Computed values

Task: estimate the HSE06 on r2SCAN geometries result for an O atom (bonded to 4 In; to 3 In without the defect; 3.99 Å from the defect) at interstitial H (charge -1; as a hydroxyl; nearest metals Ga at 2.5 Å, In at 2.6 Å, In at 2.8 Å, In at 2.8 Å and In at 3.1 Å) in amorphous InGaZnO4 of low density (5.24 g/cm³) (remark: such values missed their lab check; a learned potential made the glass; metals trap two of the electrons, and in HSE06 such forms are almost never as stable as charge +1).
Answer: ¹⁷O quadrupolar coupling constant C_Q 4.04 MHz